DFT results

Q: What does DFT (r2SCAN) give for a dilute As solute in C1 N1 Ti2 in R-3m?
A: The enthalpy of dissolution per As atom is 2.52 eV, the arsenic solution energy E_sol at saturation is 3.57 eV and the ΔV_rel(As) is 14.4 Å^3.

Task: estimate the DFT (r2SCAN) result for Ga3 Hf2 Ni1 in Cm.
Answer: density ρ 10.75 g/cc, E_compound − E_competing phases 28 meV/atom, cohesive energy 4.91 eV per atom and DOS(E_F) 0.40 per eV per atom

Task: estimate the DFT (r2SCAN) result for a (10-10)-oriented surface of Pd2 Pt3 Sr1 in P6/mmm.
Answer: workfunction 3.22 eV

Task: estimate the DFT (r2SCAN) result for Ni3CuO in Pm-3m.
Answer: atomic volume 10.5 A^3/atom

Task: estimate the hybrid DFT (HSE06) result for Cd2SnO4 in Pbam.
Answer: theoretical smallest direct gap 2.09 eV

Q: What does DFT (r2SCAN) give for Ta3Si4 in I4/mmm?
A: The enthalpy of formation is -0.34 eV per atom.

Task: estimate the band alignment (HSE06, as a correction to r²SCAN+rVV10) result for a (110)-oriented surface of Ag1 Al1 Cd2 Te4 in I-42m.
Answer: lesser of the H₂ and O₂ evolution margins in neutral water at the lowest-energy facet with the HSE06 hybrid functional 0.29 eV

Q: What does DFT (r2SCAN) give for stannite-type Ag2ZnGeS4?
A: The net magnetic moment μ is 0.00 μ_B/atom.

Q: What does DFT (r2SCAN) give for Hf5 K4 O12 in P-3m1?
A: The bulk modulus B_0 is 147 GPa.

Task: estimate the DFT (r2SCAN) result for the (001) surface of TiBe12 in I4/mmm.
Answer: γ_surf 2.44 J/m^2

Q: What does DFT (r2SCAN) give for SrPd6Al4 in P-6m2?
A: The shear modulus μ is 50 GPa and the E is 134 GPa.

Q: What does DFT (r2SCAN) give for Ti47MnIn16 in Cm?
A: The density ρ is 5.90 g/cc, the E_compound − E_competing phases is 9 meV/atom, the cohesive energy is 4.28 eV per atom and the DOS(E_F) is 0.65 per eV per atom.